According to r²SCAN, the La-Cu-Zn-In compound La$_{2}$Cu$_{4}$Zn$_{3}$In (P$\bar{4}$m2, no. 115) has a principal EFG component V$_{zz}$ at the La site of 2.70 ×10²¹ V/m², an electric field gradient asymmetry η at the lanthanum nucleus of 0.32, a modulus of the lanthanum nuclear quadrupole coupling e²Qq/h of 13.5 MHz, a maximum lanthanum nuclear quadrupole resonance (NQR) frequency of 2.85 MHz, a principal EFG component V$_{zz}$ at the In site of -4.42 ×10²¹ V/m² and an electric field gradient asymmetry η at the indium nucleus of 0.00.
According to r²SCAN, potassium heptafluoroprotactinate(V) (C2/c, no. 15) has a principal EFG component V$_{zz}$ at the K site of -1.43 ×10²¹ V/m², an electric field gradient asymmetry η at the potassium nucleus of 0.84, a modulus of the potassium nuclear quadrupole coupling e²Qq/h of 2.08 MHz, a maximum potassium nuclear quadrupole resonance (NQR) frequency of 1.16 MHz, a principal EFG component V$_{zz}$ at the Pa site of 48.0 ×10²¹ V/m² and an electric field gradient asymmetry η at the protactinium nucleus of 0.32.